First-principles data

1. As-vacancy defect near the interface of pseudomorphically strained In0.5Al0.5As on In0.5Ga0.5As(001), 6.6 Å into In0.5Ga0.5As from interface 1, local environment 2 Ga + 2 In: HSE06 (remark: one site in one model; one charge is only metastable; this method missed its lab check) Et − Ev (+2/+1), In0.5Al0.5As -0.35 eV, depth of the (+2/+1) level below the In0.5Al0.5As conduction band minimum 1.69 eV, Et − Ev (+1/0), In0.5Ga0.5As 0.77 eV, depth of the (+1/0) level below the In0.5Ga0.5As conduction band minimum -0.26 eV, Et − Ev (+1/0), In0.5Al0.5As 1 eV, depth of the (+1/0) level below the In0.5Al0.5As conduction band minimum 0.34 eV